With hybrid DFT (HSE06), we obtain for Cu on Si's site in GeSi3 [P-4m2] (an ordered alloy, on the 2g site with 2 Si + 2 Ge neighbours at a mean 2.38 Å) (remark: this method missed its lab check on levels) a ZPL of the conduction-band-to-defect transition (initial charge state 0) of 0.46 eV, a Franck–Condon shift for electron capture at charge 0 of 0.15 eV, a ⟨ħω⟩ (e⁻ capture, initial q = 0) of 29 meV, a S (Huang–Rhys, lower bound) for e⁻ capture at q = 0 of 5.2, a classical nonradiative multiphonon (NMP) barrier for electron capture in charge state 0 of 0.17 eV and a photoluminescence peak energy for radiative recombination of a conduction-band electron with the defect in charge state 0 of 0.31 eV. Calculations on the $\mathrm{Cu_{i}}$ defect in anosovite-type tantalum(V) nitride with r²SCAN with HSE06 band edges (remark: a lower state may be missing) yield a ZPL of the conduction-band-to-defect transition (initial charge state +2) of 1.70 eV, a Franck–Condon shift for electron capture at charge +2 of 0.46 eV, a ⟨ħω⟩ (e⁻ capture, initial q = +2) of 59 meV, a S (Huang–Rhys, lower bound) for e⁻ capture at q = +2 of 7.7, a classical nonradiative multiphonon (NMP) barrier for electron capture in charge state +2 of 0.84 eV and an emission FWHM at 300 K for electron capture in charge state +2 of 0.43 eV.